Crystal, System, Theory, Remark, Absolute IR intensity A per cell (E-field perpendicular to the surface) [km/mol]
hydroxylated (101) face of α-cristobalite SiO2 with 4.9 OH nm⁻² present as single silanols, "band of the O-H stretch of hydrogen-bonded OH bonded to Si (the lower in wavenumber of 2 such; one mode per cell) at the reacting site after the step O-MoCl4* + H2O → O-MoCl3(OH)* + HCl (earlier: MoCl5 binds at O-H and loses Cl as HCl), lateral cell size 1.6 nm²", DFT-PBEsol, not checked against measurements; the product may have lower forms, 120